DFT results

Within optB88-vdW, Cu10InSn (C2/m) (remark: doubtful: it includes the strain energy of another functional's geometry) is found to have a formation energy of 0.05 eV/atom.
Within PBEsol+DMFT, Nb2Mo3 (R-3m) is found to have a highest long-lived on-site d-electron moment in the paramagnetic (PM) phase of 0.007 Bohr magnetons, a largest unscreened (instantaneous) d-shell local moment of 1.756 Bohr magnetons and a mass enhancement m*/m of 1.092.
InGaBP3 (P3m1, no. 156) was studied in PET-OMat-S+D3(BJ) (machine-learned potential), where its mean atomic volume equals 18.8 Å^3/atom.
Within HSE, MgCaO2 (Pmmn) is found to have a calculated bandgap energy of 5.91 eV.